Calculated properties

vdW-DF-C09 predicts that a neutral V_Cs center (site 2 of 3) in tetragonal ordered Cs₁.₅Rb₀.₅Te (space group #115) (24-atom simulation cell) has a net spin magnetization integrated over the cell of 0.970 μ_B and a highest spin magnetic moment among all atomic sites of 0.154 μ_B.
r²SCAN predicts that the (101) surface of tetragonal Ta₅W₄Pd (space group #123) (d_slab = 12.7 Å) has a surface energy γ of 3.33 J/m^2.
BEEF-vdW gives an In_Ga center (12-fold site) in hexagonal IrGa₂ (space group #189) (1/18 substitution) (remark: doubtful: it includes the strain energy of another functional's geometry) an energy of substitution of 0.92 eV.
SCAN+rVV10 gives monoclinic Cs₂BaCd₂Te₄ (space group #12) (remark: doubtful) a hole eff. mass (directional harmonic avg.) of 0.776 m₀.
HSE06 predicts that hexagonal TbPt₂In (space group #194) has a density of states N(E) averaged over approximately EF ± 0.2 eV of 0.436 states/eV per atom, a spin polarization P close to the Fermi level of 5.53 % and a highest spin magnetic moment among all atomic sites of 6.073 μ_B.
mBEEF predicts that the (112̄0) surface of trigonal RbHgBiBr₆ (space group #149) (d_slab = 14.6 Å) (remark: doubtful: it includes the strain energy of another functional's geometry) has a surface energy γ of 0.03 J/m^2.
PBEsol gives the (001) surface of SnZnO2 (space group P-1) (13.3 Å film) a surface energy γ of 0.32 J/m^2.
PBEsol+D3 predicts that monoclinic Cu₂AlBS₄ (space group #5) has a V/N of 15.6 Å^3/atom.
BLYP predicts that a Na_Cu center in delafossite LaCuO₂ (space group #166) (1/8 substitution) has a calculated largest gap near EF of 2.729 eV and a calculated energy separation between the highest filled and lowest empty states of 2.729 eV.
r²SCAN predicts that the (010) surface of orthorhombic V₃C (space group #62) (d_slab = 13.1 Å) has a mean NN distance of 2.072 angstrom, a film thickness (nucleus to nucleus) of 12.03 angstrom and a minimum atomic pair distance r_min of 1.975 angstrom.
PBEsol gives a neutral N interstitial in CaNiCuSi2 (space group I-4m2) (25-atom cell) a density of states N(E) averaged over approximately EF ± 0.4 eV of 0.393 states/eV per atom.
MACE-MPA-0 (machine-learned potential) predicts that orthorhombic NbVN₂ (space group #44) has a formation enthalpy of -0.92 eV/atom.
PBEsol gives a Bi_Cd center (site 3 of 3) in triclinic Cd₃HgSeTe₃ (space group #1) (1/12 substitution) a calculated largest gap near EF of 0.278 eV and a calculated energy separation between the highest filled and lowest empty states of 0.000 eV.
PBEsol predicts that monoclinic LiSbO₂ (space group #11) has a V/N of 14.4 Å^3/atom.
LDA predicts that the (101̄0) surface of C14 Laves phase CaCd₂ (d_slab = 15.4 Å) (remark: doubtful: it includes the strain energy of another functional's geometry) has a surface energy γ of 0.85 J/m^2.
PBEsol predicts that the (101) surface of tetragonal Ta₄MnSi (space group #124) (d_slab = 5.8 Å) has a density of states N(E) averaged over approximately EF ± 0.2 eV of 1.082 states/eV per atom.